{"formula": "orthorhombic Sr7Pb3N2", "sg": "Pmna", "xc": "r2SCAN meta-GGA", "energy of formation [eV/atom]": -0.79}